Calculated properties

When Ra2Ba2O7 in Pmma is calculated with G0W0 from r2SCAN, the calculated band gap by G0W0 is 4.59 eV.